LiNi2 (Fd-3m) by LDA → density of states within about 0.2 eV of the Fermi energy 0.743 states/eV per atom, VRH shear modulus G 80.55 GPa, Hill-averaged Young's modulus 204.2 GPa, C$_{11}$ 228.6 GPa, C$_{12}$ 105.0 GPa, C$_{44}$ 96.15 GPa
TiSn$_{3}$SSe$_{7}$ (#156) by LDA → formation enthalpy -0.54 eV/atom
intermetallic SrCaPb (#62) by PBEsol (remark: doubtful: the gap is so narrow that the bands may be inverted) → m$_{e}$* 0.14 mₑ
KGaGeO4 (I-4), -2% uniaxial strain along [110] by PBEsol (remark: doubtful) → directional harmonic mean hole mass ⟨1/m$_{h}$*⟩⁻¹ 4.137 mₑ